According to DFT (r2SCAN), the boron-arsenic pair (B_Si–As_Si) in 4H-carborundum [P6₃mc, hexagonal] (4H stacking, defect charge 0, Si site with 4×C at 1.88 to 1.89 Å plus Si site with 4×C at 1.89 to 1.90 Å) (remark: such values missed their lab check) has an initial-state Si 2p binding-energy shift from the perfect crystal (mean over 2 atoms 3.4 Å from the defect's centre) of -0.15 eV, an initial-state Si 2p binding-energy shift from the perfect crystal (mean over 2 atoms 4.0 Å from the defect's centre) of -0.17 eV, an initial-state Si 2p binding-energy shift from the perfect crystal (mean over 2 atoms 4.4 Å from the defect's centre) of -0.19 eV and an initial-state C 1s binding-energy shift from the perfect crystal (one atom 4.5 Å from the defect's centre) of 0.18 eV.
According to DFT (r2SCAN), the hydrogen-vacancy pair (Hᵢ–Va_O) in zircon-type ZrSiO₄ (in the q = -3 charge state) (remark: such values missed their lab check; the frozen core may make Si's shifts 10 to 20% too large) has an initial-state Si 2p binding-energy shift from the perfect crystal (one atom 1.4 Å from the defect's centre) of -2.03 eV and an initial-state Si 2p binding-energy shift from the perfect crystal (one atom 3.1 Å from the defect's centre) of -0.67 eV.